| Compound | Case | Theory | Result |
|---|---|---|---|
| isolated system of one neutral helium atom and one neutral strontium atom | lowest electronic state found, spin-unrestricted | scalar-relativistic r2SCAN | ⟨S^2⟩ at 0.7 Å separation 0.00; ⟨S^2⟩ at 0.8 Å separation 0.00; ⟨S^2⟩ at 0.9 Å separation 0.00; ⟨S^2⟩ at 1 Å separation 0.00; ⟨S^2⟩ at 1.1 Å separation 0.00; ⟨S^2⟩ at 1.2 Å separation 0.00 |
| intermediate in the gas-phase ligand-exchange reaction MoI4 + AlH3 → MoHI3 + AlH2I | triplet, with both the old and the new bonds, off the path | ωB97X-D3(BJ) | molybdenum–iodine distance for the bond that the reaction cleaves 2.64 angstrom; bond order (Mayer) of the Mo–I bond broken on going from reactants to products 0.91; aluminum–hydrogen distance for the bond that the reaction cleaves 1.67 angstrom; bond order (Mayer) of the Al–H bond broken on going from reactants to products 0.45; Mo-H bond distance (bond that forms during the reaction) 1.82 angstrom; MBO(Mo–H) for the bond formed during the reaction 0.44 |